Task: estimate the HSE12s result for Ni1 O3 Y1 in R-3c.
Answer: maximum local spin moment 1.360 Bohr magnetons
Experiment gives Ni1 O3 Y1 (phase not stated) an ordered moment of 1.4 μB (for Ni, Ni2+ site, expanded octahedra, neutron diffraction).

Q: What does HSE06 hybrid DFT give for the (11-20) surface of LiNbO3-type LiUO3 (8.1 Å film)?
A: The maximum local spin moment is 0.865 Bohr magnetons.

Q: What does PBEsol+SOC give for the (001) surface of Ca2MnN3 in P-1 (5.8 Å film)?
A: The maximum local spin moment is 0.694 Bohr magnetons and the maximum absolute m_orb over all atomic sites is 0.005 Bohr magnetons.

Q: What does vdW-DF2 give for the (110) surface of Rb2Co2NiS4 in Fmmm (9.8 Å film)?
A: The maximum local spin moment is 1.605 Bohr magnetons.

Task: estimate the PBEsol+SOC result for Al1 O3 Pr1 in R-3c.
Answer: maximum local spin moment 1.852 Bohr magnetons and maximum absolute m_orb over all atomic sites 1.604 Bohr magnetons

Q: What does r2SCAN meta-GGA give for the (110) surface of Ca2Cr3O8 in C2/m (15.3 Å film)?
A: The maximum local spin moment is 2.410 Bohr magnetons.

Q: What does HSE06 hybrid DFT give for the (11-20) surface of Co4ZnGa3 in R-3m (6.0 Å film)?
A: The maximum local spin moment is 1.798 Bohr magnetons.

Q: What does HISS give for a (11-20) film of V3PO7 (about 8 Å thick (on the ordered crystal's own axes), with Ti for the outermost V)?
A: The maximum local spin moment is 2.231 Bohr magnetons.

Task: estimate the DFT (PBEsol) result for lanthanum on the zirconium site (La_Zr) in Ba2 O6 Ti1 Zr1 in Fm-3m (1 in 4).
Answer: maximum local spin moment 0.098 Bohr magnetons

Task: estimate the r2SCAN meta-GGA result for a neutral Mg-on-Se antisite (site 2 of 2) in MgMnSe2O8 in I-4m2 (36-atom cell) (remark: doubtful: two programs disagree under PBEsol).
Answer: maximum local spin moment 4.557 Bohr magnetons

Task: estimate the optPBE-vdW result for Al26TeP27 in F-43m (remark: doubtful).
Answer: maximum local spin moment 0.037 Bohr magnetons

Task: estimate the WC result for Nb1 O4 V1 in Pmma.
Answer: maximum local spin moment 1.602 Bohr magnetons